First-principles data

Compound	Symmetry	Case	Theory	Remark	Result
anorthite (CaAl$_{2}$Si$_{2}$O$_{8}$)	P$\bar{1}$	Mg-on-Al substitution, site 2i at 0.02 0.78 0.56	r2SCAN with HSE06 band edges	further charges may be stable	transition level ε(-/0) measured from the VBM 2.11 eV; transition level ε(-/0) measured down from the CBM 4.61 eV
ZnGeN$_{2}$	P2$_{1}$/c	(010) slab, terminated by ZnGeN$_{2}$ over ZnGeN$_{2}$	DFT-r2SCAN	-	displacement of surface nitrogen atoms away from the middle of the slab -0.02 Å; displacement of surface germanium atoms away from the middle of the slab -0.26 Å; displacement of surface zinc atoms away from the middle of the slab -0.20 Å
Sr$_{2}$MnSb$_{2}$	Pnma	(101) slab, terminated by 2 Sr over 2 Mn, 2 Sr, Sb, 2 Sb, 2 Sr, 2 Sb, Sr$_{2}$Sb$_{2}$, SrSb$_{2}$ and MnSb$_{3}$	r2SCAN+rVV10	-	empty surface state depth below E$_{C}$ 0.28 eV; isotropic surface stress f (tensile positive) -0.1 N/m
2H-SnS2	P-3m1	Nb on Sn's site	r2SCAN+rVV10 with HSE06 band edges	-	0–0 transition energy for hole capture starting from charge state 0 1.23 eV; lattice relaxation energy for hole capture by the 0 charge state 0.29 eV; mean energy of the phonons coupled to hole capture by a centre of charge 0 25 meV; Huang–Rhys factor (lower bound) for hole capture in the 0 charge state 11.8; crossing-point barrier for nonradiative multiphonon hole capture by the center in charge state 0 0.76 eV; PL peak position for radiative hole capture by the 0 charge state 0.94 eV
Cd$_{2}$Sn$_{2}$SbP$_{3}$	C2	O-on-Sb substitution, in the growth that favours it most	r2SCAN+rVV10 with HSE06 band edges	-	defect formation energy at the valence band maximum (q = +1) 1.44 eV; defect formation energy at the valence band maximum (q = 0) 2.16 eV; defect formation energy at the valence band maximum (q = -1) 2.63 eV; defect formation energy at the valence band maximum (q = -2) 4.20 eV
GdBi2O4Cl	P4/mmm	(102) surface, ending in O over O and Bi	DFT-r2SCAN	-	isotropic surface stress f (tensile positive) 1.0 N/m
ZrPd$_{2}$Pt$_{5}$	I4/mmm	(101) slab, terminated by Pt over Pt and Pt	DFT-r2SCAN	-	electron work function 5.2 eV
MgIn$_{2}$SnAs$_{4}$	I$\bar{4}$2m	In vacancy defect, in the growth that favours it most	r2SCAN+rVV10 with HSE06 band edges	further charges may be stable	defect formation energy at the valence band maximum (q = +1) 1.70 eV; defect formation energy at the valence band maximum (q = 0) 2.52 eV; defect formation energy at the valence band maximum (q = -1) 3.38 eV; defect formation energy at the valence band maximum (q = -2) 4.26 eV; defect formation energy at the valence band maximum (q = -3) 4.99 eV
Ca$_{2}$NiPtO$_{6}$	C2/m	(001) slab, terminated by a half layer of Ni over O	DFT-r2SCAN	-	electron work function 5.0 eV
Sc$_{11}$Nb$_{3}$O$_{24}$	P1	O vacancy defect, site 1a at 0.47 0.15 0.01	r2SCAN with HSE06 band edges	further charges may be stable	0–0 transition energy for hole capture starting from charge state +1 3.83 eV; lattice relaxation energy for hole capture by the +1 charge state 1.11 eV; mean energy of the phonons coupled to hole capture by a centre of charge +1 58 meV; Huang–Rhys factor (lower bound) for hole capture in the +1 charge state 19.1; crossing-point barrier for nonradiative multiphonon hole capture by the center in charge state +1 1.68 eV; PL peak position for radiative hole capture by the +1 charge state 2.73 eV
Mg3MnNi2	Fd-3m	(110) surface, ending in 2 Mg over Ni	DFT-r2SCAN	-	electron work function 3.2 eV
K2PdP2	Cmcm	(110) surface, ending in K over P, from the bulk band edges	DFT-HSE06	-	valence band maximum below the vacuum level 2.2 eV
Sr$_{2}$BiIrO$_{6}$	R$\bar{3}$	(11$\bar{2}$0) slab, terminated by O over O and O	DFT-r2SCAN	-	on-site magnetic moment μ of the outermost Ir atoms 0.72 μB
AlN	Fm-3m	N on Al's site, in the growth that favours it most	r2SCAN with HSE06 band edges	-	defect formation energy at the valence band maximum (q = +2) 7.07 eV; defect formation energy at the valence band maximum (q = +1) 7.79 eV; defect formation energy at the valence band maximum (q = 0) 9.09 eV; defect formation energy at the valence band maximum (q = -1) 11.29 eV; defect formation energy at the valence band maximum (q = -2) 12.68 eV; defect formation energy at the valence band maximum (q = -3) 15.69 eV
monoclinic HfO2	P21/c	Ba on Hf's site next to Mg on Hf's site	PBE0	the host may rearrange around Ba_Hf–Mg_Hf(-2); the host may rearrange around Ba_Hf(0)	pair binding energy (energy released on pairing) for Ba$_{Hf}^{0}$ + Mg$_{Hf}^{2-}$ → (Ba$_{Hf}$-Mg$_{Hf}$)$^{2-}$ 1.85 eV
ruarsite (RuAsS)	-	(100) slab, terminated by S over Ru	DFT-r2SCAN	-	surface energy σ 1.3 J m-2
MgHg$_{3}$Se$_{4}$	P$\bar{4}$3m	Se self-interstitial	DFT-HSE06	further charges may be stable	transition level ε(2+/4+) measured from the VBM 0.13 eV; transition level ε(2+/4+) measured down from the CBM 0.64 eV; transition level ε(0/2+) measured from the VBM 0.36 eV; transition level ε(0/2+) measured down from the CBM 0.40 eV
Ge3Si13	P1	(1-23) surface, ending in Ge2Si6 over GeSi7, from the bulk band edges	DFT-r2SCAN	-	electron affinity χ 4.3 eV
WS2	-	Cl migration by the interstitial mechanism, bulk 2H, charge +1	DFT-r2SCAN	this method missed its lab check	(0 0 1) in-plane migration barrier 0.09 eV
CaMgP2O7	P-1	F on O's site, site 2i at 0.37 0.1 0.66, in the growth that favours it most	r2SCAN with HSE06 band edges	-	defect formation enthalpy with the Fermi energy at midgap 1.06 eV
zinc-blende ZnSe	F$\bar{4}$3m	pair made of a Cl-on-Se substitution and a Zn vacancy defect	DFT-r2SCAN	-	lowest calculated energy vs. the NN pair (charge -1, separation 4.7 Å) 0.57 eV
K$_{2}$NaMoF$_{6}$	Fm$\bar{3}$m	(210) slab, terminated by a half layer of K$_{2}$F$_{2}$ over NaMoF$_{4}$, from the bulk band edges	r2SCAN+U	-	valence band maximum below the vacuum level 4.3 eV
Rb2Pt(CN)4	Imma	Pt vacancy, in equilibrium with the phases into which the crystal would decompose	r2SCAN with HSE06 band edges	-	defect formation enthalpy with the Fermi energy at midgap 3.99 eV
HgGa$_{4}$P$_{4}$Se	R3m	Li-on-Hg substitution	DD-RSH-CAM	-	transition level ε(-/0) measured from the VBM 0.05 eV; transition level ε(-/0) measured down from the CBM 1.70 eV